crystal	system	functional	mean Bader charge of In [e]	mean Bader charge of Hf [e]	mean Bader charge of O [e]
HfO2:In (Pca2₁, 6.25% cation-site substitution, 1.56% of O sites vacant for charge balance)	clamped to the polar phase's (001) plane at -2% biaxial strain, in its own lowest orientation, one quasi-random Hf30In2O63 cell	r2SCAN+rVV10	2.00	2.73	-1.36